Within PET-MAD-S 1.6 (machine-learned potential), GaB<sub>4</sub>N<sub>3</sub>As<sub>2</sub> (R3m) is found to have a formation energy from the elements of -0.12 eV atom⁻¹.